Relaxed structures from a DFT study of Ag on Si's site at the 30° Shockley partial in Si (Fd-3m)

They can include metastable forms and reference structures, such as a clean host or a free molecule. Learned potentials proposed many of the starting structures, and made any amorphous part.

The defect in the perfect supercell (AgSi575, charge +2, net moment 1 μB), relaxed in r2SCAN:
576
Lattice="20.0042 -18.8602 0 20.0042 18.8602 0 0 0 15.3993" pbc="T T T"
Si 20.004 -16.502 0
Si 22.228 -15.718 0.001
Si 15.559 -13.357 -0.001
Si 22.224 -13.361 0.002
Si 17.783 -12.573 0.001
Si 24.449 -12.578 0.004
Si 17.781 -10.215 0.001
Si 24.442 -10.221 0.006
Si 13.337 -9.431 0
Si 20.005 -9.429 0.002
Si 26.669 -9.435 0.011
Si 13.336 -7.072 0
Si 20.002 -7.072 0.002
Si 26.639 -7.08 0.018
Si 8.892 -6.288 -0.001
Si 15.559 -6.287 0.001
Si 22.225 -6.285 0.004
Si 28.866 -6.282 0.043
Si 8.891 -3.93 -0.001
Si 15.558 -3.929 0.001
Si 22.223 -3.928 0.003
Si 28.881 -3.924 0.003
Si 35.564 -3.922 0.003
Si 31.11 -3.156 0.008
Si 11.114 -3.145 0
Si 17.78 -3.143 0.001
Si 24.445 -3.141 0.004
Si 4.445 -0.788 -0.001
Si 11.113 -0.787 0.001
Si 17.781 -0.785 0.001
Si 24.446 -0.784 0.001
Si 37.788 -0.783 -0.001
Si 6.668 -0.004 0
Si 13.336 -0.002 0.001
Si 20.003 0.001 0.001
Si 26.668 0.002 0.002
Si 33.343 -0.004 -0.001
Si 6.666 2.353 0.002
Si 13.336 2.356 0.001
Si 20.004 2.358 0
Si 26.67 2.359 -0.001
Si 8.889 3.135 0.003
Si 15.558 3.141 0
Si 22.226 3.144 0
Si 28.893 3.143 -0.001
Si 35.566 3.143 -0.001
Si 8.886 5.492 0.006
Si 15.561 5.5 0
Si 22.227 5.501 -0.001
Si 11.11 6.27 0.006
Si 17.783 6.284 -0.001
Si 24.449 6.287 -0.002
Si 31.118 6.285 -0.002
Si 11.102 8.628 0.019
Si 13.326 9.403 -0.001
Si 13.35 11.744 0.109
Si 18.895 -15.716 1.925
Si 18.892 -13.359 1.926
Si 25.557 -13.365 1.929
Si 14.449 -12.573 1.924
Si 21.115 -12.574 1.927
Si 14.448 -10.215 1.924
Si 21.112 -10.217 1.928
Si 27.775 -10.225 1.936
Si 10.003 -9.431 1.923
Si 16.671 -9.43 1.926
Si 23.335 -9.431 1.931
Si 10.004 -7.073 1.923
Si 16.67 -7.072 1.926
Si 23.326 -7.075 1.933
Si 12.226 -6.288 1.925
Si 18.892 -6.285 1.928
Si 25.545 -6.283 1.944
Si 5.557 -3.931 1.923
Si 12.225 -3.93 1.925
Si 18.891 -3.928 1.927
Si 25.554 -3.927 1.93
Si 32.234 -3.924 1.931
Si 7.78 -3.146 1.924
Si 14.447 -3.144 1.925
Si 21.113 -3.142 1.928
Si 27.776 -3.14 1.933
Si 34.453 -3.138 1.926
Si 1.112 -0.786 1.924
Si 7.779 -0.789 1.925
Si 14.447 -0.786 1.926
Si 21.114 -0.785 1.926
Si 27.779 -0.783 1.927
Si 34.456 -0.781 1.926
Si 3.335 -0.002 1.924
Si 10.002 -0.005 1.926
Si 16.669 -0.001 1.926
Si 23.336 0.001 1.926
Si 30.002 -0.002 1.927
Si 36.678 0.003 1.924
Si 3.333 2.355 1.926
Si 10.001 2.353 1.928
Si 16.67 2.357 1.925
Si 23.337 2.358 1.925
Si 30.008 2.36 1.92
Si 36.676 2.36 1.925
Si 5.556 3.139 1.927
Si 12.223 3.135 1.928
Si 18.892 3.143 1.925
Si 25.559 3.144 1.925
Si 32.23 3.143 1.924
Si 12.223 5.493 1.932
Si 18.894 5.5 1.924
Si 25.561 5.501 1.923
Si 32.23 5.503 1.923
Si 7.775 6.279 1.931
Si 14.444 6.274 1.924
Si 21.116 6.286 1.923
Si 27.783 6.286 1.923
Si 14.452 8.634 1.94
Si 21.117 8.643 1.922
Si 27.785 8.644 1.923
Si 9.993 9.421 1.939
Si 16.668 9.429 1.917
Si 23.34 9.43 1.922
Si 16.663 11.784 1.922
Si 23.339 11.786 1.921
Si 18.891 12.577 1.913
Si 25.562 12.572 1.922
Si 18.895 14.933 1.922
Si 21.119 15.718 1.922
Si 29.991 -7.085 1.951
Si 32.206 -6.281 1.955
Si 20.005 -16.502 3.85
Si 15.56 -13.357 3.85
Si 11.115 -10.215 3.848
Si 13.337 -9.43 3.849
Si 8.892 -6.288 3.848
Si 8.891 -3.931 3.849
Si 35.567 -3.924 3.848
Si 4.447 -3.144 3.848
Si 11.114 -3.146 3.85
Si 4.446 -0.788 3.849
Si 31.119 -0.781 3.849
Si 37.789 -0.783 3.848
Si 0.003 0.002 3.848
Si 6.668 -0.003 3.85
Si 33.341 0.004 3.848
Si 20.004 2.358 3.85
Si 26.671 2.359 3.849
Si 33.342 2.361 3.849
Si 15.557 3.139 3.849
Si 22.226 3.144 3.85
Si 28.894 3.143 3.847
Si 35.565 3.146 3.849
Si 22.228 5.5 3.848
Si 28.897 5.501 3.846
Si 17.781 6.286 3.847
Si 24.45 6.286 3.848
Si 31.119 6.287 3.848
Si 17.783 8.644 3.848
Si 24.451 8.643 3.847
Si 20.005 9.431 3.845
Si 26.673 9.428 3.848
Si 20.002 11.786 3.843
Si 26.674 11.786 3.846
Si 15.556 12.579 3.842
Si 22.227 12.575 3.842
Si 22.228 14.931 3.847
Si 17.785 15.72 3.846
Si 22.227 -15.718 3.85
Si 22.225 -13.361 3.852
Si 17.782 -12.572 3.85
Si 24.447 -12.576 3.853
Si 17.781 -10.215 3.851
Si 24.445 -10.22 3.855
Si 20.003 -9.429 3.853
Si 26.666 -9.433 3.858
Si 13.337 -7.072 3.85
Si 20 -7.073 3.854
Si 26.663 -7.076 3.861
Si 15.56 -6.286 3.851
Si 22.221 -6.285 3.858
Si 28.883 -6.286 3.869
Si 15.558 -3.928 3.851
Si 22.224 -3.928 3.853
Si 28.892 -3.929 3.854
Si 17.78 -3.142 3.852
Si 24.446 -3.141 3.855
Si 31.113 -3.138 3.851
Si 11.113 -0.788 3.851
Si 17.781 -0.784 3.851
Si 24.447 -0.784 3.852
Si 13.336 -0.004 3.851
Si 20.003 0.001 3.851
Si 26.669 0.002 3.852
Si 6.667 2.354 3.851
Si 13.336 2.354 3.853
Si 8.889 3.138 3.852
Si 8.888 5.495 3.855
Si 15.561 5.498 3.853
Si 11.11 6.279 3.855
Si 11.108 8.635 3.86
Si 13.329 9.426 3.853
Si 13.341 11.78 3.868
Si 18.895 -15.715 5.774
Si 18.893 -13.358 5.775
Si 25.559 -13.362 5.777
Si 14.449 -12.571 5.774
Si 21.115 -12.573 5.776
Si 14.448 -10.214 5.775
Si 21.114 -10.216 5.777
Si 27.78 -10.22 5.78
Si 10.003 -9.431 5.773
Si 16.671 -9.428 5.776
Si 23.336 -9.431 5.779
Si 10.003 -7.073 5.774
Si 16.671 -7.071 5.777
Si 23.335 -7.074 5.781
Si 30.003 -7.076 5.786
Si 12.225 -6.288 5.775
Si 18.893 -6.285 5.779
Si 25.555 -6.285 5.784
Si 32.219 -6.279 5.772
Si 5.558 -3.931 5.772
Si 12.225 -3.93 5.775
Si 18.892 -3.928 5.777
Si 25.559 -3.928 5.779
Si 32.231 -3.924 5.77
Si 7.781 -3.146 5.774
Si 14.447 -3.144 5.776
Si 21.114 -3.142 5.777
Si 27.78 -3.141 5.778
Si 34.453 -3.137 5.77
Si 1.114 -0.784 5.772
Si 7.78 -0.788 5.774
Si 14.447 -0.787 5.776
Si 21.114 -0.785 5.776
Si 27.783 -0.784 5.776
Si 34.455 -0.781 5.771
Si 3.337 0 5.774
Si 10.002 -0.004 5.775
Si 16.669 0 5.776
Si 23.336 0.002 5.776
Si 30.003 0.005 5.771
Si 36.677 0.004 5.772
Si 3.334 2.357 5.775
Si 10.001 2.353 5.777
Si 16.67 2.359 5.776
Si 23.338 2.358 5.774
Si 30.007 2.362 5.772
Si 36.677 2.361 5.773
Si 5.557 3.141 5.776
Si 12.223 3.139 5.777
Si 18.892 3.143 5.774
Si 25.56 3.144 5.774
Si 32.23 3.147 5.772
Si 12.223 5.495 5.778
Si 18.894 5.501 5.773
Si 25.561 5.501 5.773
Si 32.231 5.504 5.773
Si 7.777 6.283 5.778
Si 14.445 6.282 5.775
Si 21.116 6.287 5.772
Si 27.784 6.285 5.772
Si 14.45 8.639 5.777
Si 21.117 8.643 5.771
Si 27.786 8.643 5.772
Si 9.997 9.427 5.781
Si 16.668 9.432 5.77
Si 23.34 9.43 5.771
Si 16.677 11.788 5.765
Si 23.34 11.786 5.767
Si 18.897 12.578 5.767
Si 25.563 12.573 5.77
Si 18.898 14.934 5.769
Si 21.12 15.719 5.771
Si 20.007 -16.5 7.698
Si 22.229 -15.716 7.699
Si 15.561 -13.356 7.698
Si 22.227 -13.359 7.7
Si 17.784 -12.571 7.7
Si 24.449 -12.575 7.701
Si 11.115 -10.215 7.699
Si 17.782 -10.214 7.701
Si 24.448 -10.218 7.702
Si 13.337 -9.429 7.699
Si 20.005 -9.428 7.702
Si 26.669 -9.432 7.703
Si 13.336 -7.072 7.7
Si 20.005 -7.072 7.705
Si 26.671 -7.075 7.706
Si 8.891 -6.288 7.698
Si 15.559 -6.286 7.701
Si 22.229 -6.284 7.705
Si 28.892 -6.284 7.708
Si 8.891 -3.931 7.699
Si 15.558 -3.928 7.701
Si 22.225 -3.928 7.703
Si 28.895 -3.928 7.702
Si 35.571 -3.923 7.689
Si 4.449 -3.143 7.697
Si 11.113 -3.145 7.7
Si 17.78 -3.142 7.701
Si 24.447 -3.141 7.702
Si 31.114 -3.134 7.689
Si 4.447 -0.786 7.698
Si 11.113 -0.788 7.7
Si 17.781 -0.784 7.701
Si 24.448 -0.784 7.701
Si 31.119 -0.778 7.693
Si 37.791 -0.781 7.695
Si 0.005 0.003 7.697
Si 6.67 -0.002 7.699
Si 13.335 -0.002 7.701
Si 20.003 0.001 7.7
Si 26.669 0.002 7.699
Si 33.342 0.006 7.693
Si 6.668 2.355 7.7
Si 13.335 2.356 7.702
Si 20.004 2.358 7.699
Si 26.671 2.359 7.699
Si 33.343 2.363 7.696
Si 8.89 3.14 7.701
Si 15.557 3.142 7.701
Si 22.226 3.144 7.699
Si 28.893 3.144 7.696
Si 35.566 3.148 7.697
Si 8.89 5.497 7.702
Si 15.561 5.501 7.699
Si 22.227 5.501 7.698
Si 28.896 5.503 7.699
Si 11.112 6.282 7.702
Si 17.782 6.286 7.697
Si 24.45 6.287 7.697
Si 31.119 6.288 7.698
Si 11.112 8.639 7.701
Si 17.785 8.643 7.694
Si 24.451 8.644 7.697
Si 13.332 9.43 7.699
Si 20.007 9.431 7.695
Si 26.673 9.429 7.697
Si 13.348 11.785 7.675
Si 20.016 11.787 7.687
Si 26.672 11.786 7.696
Si 15.564 12.581 7.688
Si 22.236 12.575 7.693
Si 22.231 14.932 7.695
Si 17.789 15.722 7.694
Si 18.897 -15.714 9.623
Si 18.895 -13.357 9.624
Si 25.56 -13.361 9.625
Si 14.449 -12.572 9.623
Si 21.118 -12.572 9.625
Si 14.448 -10.214 9.624
Si 21.116 -10.215 9.627
Si 27.782 -10.22 9.625
Si 10.003 -9.431 9.623
Si 16.672 -9.429 9.625
Si 23.34 -9.429 9.627
Si 10.002 -7.073 9.624
Si 16.67 -7.071 9.626
Si 23.34 -7.074 9.633
Si 30.011 -7.079 9.629
Si 12.224 -6.288 9.624
Si 18.892 -6.285 9.627
Si 25.566 -6.282 9.629
Si 32.226 -6.274 9.587
Si 5.558 -3.93 9.623
Si 12.224 -3.93 9.625
Si 18.892 -3.927 9.626
Si 25.558 -3.927 9.628
Si 32.239 -3.918 9.606
Si 7.78 -3.145 9.624
Si 14.447 -3.144 9.626
Si 21.114 -3.141 9.626
Si 27.78 -3.14 9.623
Si 34.459 -3.133 9.611
Si 1.116 -0.783 9.621
Si 7.78 -0.787 9.624
Si 14.447 -0.786 9.626
Si 21.114 -0.784 9.625
Si 27.781 -0.782 9.625
Si 34.459 -0.777 9.615
Si 3.338 0.001 9.623
Si 10.003 -0.002 9.625
Si 16.669 0 9.625
Si 23.336 0.002 9.625
Si 30.001 0.004 9.614
Si 36.681 0.006 9.619
Si 3.335 2.358 9.624
Si 10.002 2.356 9.626
Si 16.671 2.358 9.625
Si 23.337 2.359 9.624
Si 30.008 2.365 9.624
Si 36.678 2.363 9.621
Si 5.558 3.142 9.625
Si 12.224 3.14 9.627
Si 18.892 3.143 9.624
Si 25.559 3.145 9.623
Si 32.23 3.145 9.62
Si 12.224 5.5 9.626
Si 18.895 5.501 9.623
Si 25.561 5.502 9.623
Si 32.23 5.505 9.623
Si 7.779 6.283 9.626
Si 14.446 6.282 9.626
Si 21.116 6.287 9.622
Si 27.783 6.286 9.623
Si 14.454 8.644 9.617
Si 21.118 8.644 9.621
Si 27.784 8.644 9.623
Si 9.999 9.426 9.624
Si 16.675 9.431 9.621
Si 23.34 9.431 9.621
Si 16.7 11.786 9.594
Si 23.34 11.787 9.621
Si 18.915 12.579 9.612
Si 25.563 12.573 9.622
Si 18.902 14.935 9.616
Si 21.124 15.72 9.62
Si 13.415 11.779 11.424
Si 20.007 -16.499 11.548
Si 22.231 -15.715 11.549
Si 15.56 -13.356 11.548
Si 17.784 -12.572 11.549
Si 11.114 -10.215 11.549
Si 13.337 -9.431 11.549
Si 13.336 -7.072 11.549
Si 8.891 -6.288 11.548
Si 8.891 -3.93 11.549
Si 35.577 -3.918 11.529
Si 4.448 -3.143 11.548
Si 11.114 -3.145 11.55
Si 31.11 -3.139 11.522
Si 4.447 -0.786 11.548
Si 31.119 -0.764 11.544
Si 37.793 -0.779 11.543
Si 0.008 0.004 11.546
Si 6.67 -0.002 11.549
Si 20.003 0.001 11.55
Si 26.668 0.003 11.549
Si 33.345 0.002 11.54
Si 6.668 2.357 11.55
Si 20.004 2.358 11.549
Si 26.67 2.36 11.549
Si 33.343 2.366 11.546
Si 22.226 3.144 11.549
Si 28.893 3.143 11.547
Si 35.567 3.145 11.546
Si 15.561 5.501 11.549
Si 22.227 5.501 11.548
Si 28.895 5.502 11.548
Si 17.783 6.285 11.548
Si 24.449 6.287 11.547
Si 31.118 6.286 11.548
Si 11.112 8.647 11.547
Si 17.787 8.642 11.545
Si 24.45 8.644 11.547
Si 20.008 9.43 11.546
Si 26.673 9.429 11.547
Si 20.008 11.787 11.544
Si 26.673 11.787 11.547
Si 15.603 12.586 11.524
Si 22.231 12.575 11.546
Si 22.229 14.932 11.546
Si 17.796 15.725 11.541
Si 22.227 -13.358 11.55
Si 24.452 -12.574 11.551
Si 17.782 -10.214 11.55
Si 24.448 -10.217 11.553
Si 20.006 -9.429 11.551
Si 26.677 -9.432 11.552
Si 20.003 -7.072 11.552
Si 26.672 -7.077 11.563
Si 15.558 -6.287 11.55
Si 22.226 -6.284 11.553
Si 28.916 -6.279 11.556
Si 15.558 -3.929 11.55
Si 22.224 -3.927 11.552
Si 28.888 -3.922 11.555
Si 17.78 -3.143 11.551
Si 24.446 -3.141 11.551
Si 11.113 -0.787 11.55
Si 17.781 -0.785 11.55
Si 24.447 -0.783 11.55
Si 13.335 -0.002 11.551
Si 13.336 2.357 11.551
Si 8.891 3.14 11.551
Si 15.558 3.141 11.55
Si 8.89 5.499 11.551
Si 11.113 6.284 11.552
Si 13.334 9.429 11.554
Ag 32.238 -6.304 13.446
Si 18.898 -15.716 13.473
Si 18.893 -13.357 13.474
Si 25.556 -13.362 13.477
Si 14.449 -12.574 13.473
Si 21.118 -12.574 13.476
Si 14.448 -10.215 13.474
Si 21.114 -10.216 13.477
Si 27.766 -10.226 13.482
Si 10.002 -9.431 13.473
Si 16.671 -9.43 13.475
Si 23.34 -9.43 13.478
Si 10.002 -7.073 13.473
Si 16.669 -7.072 13.475
Si 23.334 -7.073 13.478
Si 29.895 -7.114 13.527
Si 12.225 -6.288 13.474
Si 18.892 -6.286 13.476
Si 25.561 -6.282 13.482
Si 5.558 -3.93 13.473
Si 12.225 -3.93 13.474
Si 18.891 -3.928 13.476
Si 25.554 -3.925 13.478
Si 32.235 -3.814 13.46
Si 7.781 -3.145 13.474
Si 14.447 -3.145 13.475
Si 21.113 -3.142 13.476
Si 27.776 -3.139 13.477
Si 34.477 -3.142 13.463
Si 1.113 -0.785 13.472
Si 7.78 -0.787 13.474
Si 14.447 -0.786 13.475
Si 21.114 -0.785 13.475
Si 27.777 -0.781 13.475
Si 34.456 -0.765 13.468
Si 3.337 -0.001 13.473
Si 10.003 -0.003 13.475
Si 16.669 -0.001 13.475
Si 23.336 0.002 13.475
Si 30.002 -0.004 13.472
Si 36.687 0.003 13.47
Si 3.334 2.357 13.475
Si 10.002 2.356 13.476
Si 16.671 2.358 13.475
Si 23.337 2.359 13.474
Si 30.006 2.361 13.473
Si 36.675 2.364 13.472
Si 5.558 3.139 13.475
Si 12.224 3.141 13.476
Si 18.893 3.143 13.474
Si 25.559 3.145 13.473
Si 32.23 3.141 13.472
Si 12.224 5.501 13.477
Si 18.895 5.5 13.473
Si 25.56 5.502 13.473
Si 32.23 5.502 13.473
Si 7.78 6.274 13.479
Si 14.447 6.284 13.474
Si 21.116 6.287 13.473
Si 27.783 6.286 13.473
Si 14.455 8.646 13.473
Si 21.118 8.644 13.471
Si 27.784 8.644 13.472
Si 10.005 9.405 13.485
Si 16.676 9.427 13.471
Si 23.34 9.43 13.472
Si 16.673 11.782 13.465
Si 23.34 11.787 13.471
Si 18.897 12.576 13.469
Si 25.563 12.573 13.472
Si 18.894 14.932 13.47
Si 21.119 15.718 13.471
Si 11.114 -10.216 15.398
Si 4.447 -3.145 15.397
Si 31.119 -0.776 15.396
Si 0.004 0.001 15.397
Si 33.342 2.361 15.397
Si 28.895 5.502 15.397
Si 17.786 8.641 15.396
Si 24.451 8.644 15.397
Si 20.007 9.43 15.396
Si 26.673 9.429 15.397
Si 20.006 11.786 15.394
Si 26.673 11.787 15.397
Si 15.547 12.581 15.375
Si 22.229 12.574 15.395
Si 22.228 14.931 15.396
Si 17.787 15.719 15.395
